DFT results

1. TaVRu (No. 107): r²SCAN compression modulus 241 GPa
2. Sc4Ga5Si2 (No. 10): r²SCAN Si–Si nearest-neighbor distance 2.29 angstrom, minimum Ga–Si interatomic distance 2.42 angstrom, Ga–Ga nearest-neighbor distance 2.59 angstrom, minimum Sc–Si interatomic distance 2.77 angstrom
3. V7Au (No. 200): r²SCAN density of electronic states at ε_F 1.19 per eV per atom
4. Mg3Cu13 (No. 99): r²SCAN absorption cross section per particle volume (C_abs/V) for a small sphere immersed in water, 400 to 700 nm 28 μm²/μm³, absorption cross section per particle volume (C_abs/V) for a small sphere immersed in water, 700 to 1350 nm 0.96 μm²/μm³